FrAsCl₆ [C2/c] by r²SCAN+rVV10 -> electron density of states mass 1.6 m_e, effective density of conduction states at 300 K 5.1e+19 per cm³, distance to the next conduction band 0.00 eV, hole mass 3.5 m_e, hole density of states mass 3.7 m_e, effective density of valence states at 300 K 1.8e+20 per cm³
CuAg₄S₂ [R3̄m] by r²SCAN -> reflectance (450 nm) 28 %, reflectance (550 nm) 33 %, reflectance (633 nm) 31 %, reflectance (650 nm) 30 %
K₂CaH₄ [I4/mmm] by r²SCAN -> mean electron mass 0.99 electron masses
La₈Sb₃Te₄S [R3̄m], recoil-free γ-ray resonance absorption by antimony-121 by r²SCAN+rVV10 -> isomer shift against InSb (Sb) 1.19 mm/s, quadrupole coupling (Sb) 0.58 mm/s, field gradient Vzz (Sb) -1.32 ×10²¹ V/m², field gradient's asymmetry (Sb) 0.67
Cr2(PO4)I [P21/c] by r²SCAN+U -> theoretical least direct gap 1.69 eV, theoretical band gap with spin-orbit coupling 1.62 eV
Zr₆RhGe₂ [P6̄2m] by r²SCAN -> nearest neighbours (Zr–Rh) 2.66 Å, nearest neighbours (Zr–Ge) 2.88 Å
GdPd₂Al₃ [P6/mmm] by r²SCAN -> absorption of a small sphere in water (400 to 700 nm) 20 μm²/μm³, absorption of a small sphere in water (700 to 1350 nm) 8.4 μm²/μm³
copper iodide (CuI) [P4/nmm] by r²SCAN+rVV10 -> theoretical least direct gap 2.01 eV, theoretical band gap with spin-orbit coupling 1.82 eV [observed: CuI (F-43m): band gap = 2.9 eV (298 K, direct); CuI (sphalerite, F-43m): band gap = 2.95 eV (298 K, direct)]
Rb₅LiSb₂ [P6₃/mmc] by r²SCAN+rVV10 -> theoretical least direct gap 0.73 eV, theoretical band gap with spin-orbit coupling 0.55 eV
BaAg2P2 [I4/mmm] by r²SCAN -> absorption of a small sphere in water (400 to 700 nm) 12 μm²/μm³, absorption of a small sphere in water (700 to 1350 nm) 3.4 μm²/μm³
Ba₃SrAg₄ [Pmm2] by r²SCAN -> field gradient Vzz (Sr) 2.29 ×10²¹ V/m², field gradient's asymmetry (Sr) 0.21, quadrupole coupling size (Sr) 16.9 MHz, highest NQR line (Sr) 2.81 MHz
Ho₂Cu(SO₄)₂(TeO₃)₂ [P1̄] by r²SCAN+U -> electrons per atom (filled shells, Ho 5d) 1.1, band centre from the valence band top (filled shells, Ho 5d) -3.64 eV, electrons per atom (filled shells, Cu 3d) 9.2, band centre from the valence band top (filled shells, Cu 3d) -2.90 eV, electrons per atom (filled shells, Te 5s) 1.4, band centre from the valence band top (filled shells, Te 5s) -7.82 eV
AgAuZnGa [F4̄3m] by r²SCAN -> unscreened plasma energy of free electrons 7.66 eV, lowest plasmon 11.62 eV, plasmonic quality −ε1/ε2 at 633 nm 0.67, sunlight absorbed by an opaque piece 25 %, daylight through a 10 nm film 16 %, mean interband ε2 from 800 to 2500 nm 37
Hg₂BeTe₃ [Cmc2₁] by r²SCAN+rVV10 -> electron density of states mass 0.081 m_e, effective density of conduction states at 300 K 5.8e+17 per cm³, distance to the next conduction band 0.18 eV, hole mass 0.46 m_e, hole density of states mass 0.57 m_e, effective density of valence states at 300 K 1.1e+19 per cm³
YScNi [P2₁/m] by r²SCAN -> electrons per atom (filled shells, Y 4d) 2.2, band centre from the Fermi level (filled shells, Y 4d) -1.52 eV, electrons per atom (filled shells, Sc 3d) 1.9, band centre from the Fermi level (filled shells, Sc 3d) -1.38 eV, electrons per atom (filled shells, Ni 3d) 8.9, band centre from the Fermi level (filled shells, Ni 3d) -1.96 eV
La₈RhGa₂ [C2/m] by r²SCAN -> nearest neighbours (La–Rh) 3.01 Å, nearest neighbours (La–Ga) 3.17 Å